Calculations on tetragonal SrRhGe₃ (I4mm, tetragonal) with DFT (PBEsol) yield a heat of formation of -0.6 eV per atom.

With DFT (r2SCAN), we obtain for trigonal Ag₄Zn₄In₃Ga (P3m1, trigonal) a heat of formation of 0.1 eV per atom.

With TM, we obtain for orthorhombic Ti₃Ni₄Ge₂Sn₂ (Immm, orthorhombic) (remark: doubtful: it includes the strain energy of another functional's geometry) a heat of formation of -0.5 eV per atom.

With DFT (r2SCAN), we obtain for orthorhombic V₂MoSi (Ama2, orthorhombic) a heat of formation of -0.5 eV per atom.

Calculations on Ca3STe2 (P63/mmc) with r²SCAN+SOC yield a heat of formation of -2.0 eV per atom.

Calculations on MoVSeTe3 (C2/m) with r²SCAN+rVV10 (remark: doubtful: it includes the strain energy of another functional's geometry) yield a heat of formation of -0.4 eV per atom.

With DFT (r2SCAN), we obtain for tetragonal LaPd₇As₂ (I4/mmm, tetragonal) a heat of formation of -0.6 eV per atom.

Calculations on trigonal Si₂Te₃ (P3̄1m, trigonal) with r²SCAN+rVV10 yield a heat of formation of 0.0 eV per atom. Experimentally, Si2Te3 (P-31c) has a formation enthalpy of -0.159 eV/atom (mass spectrometry of vapour).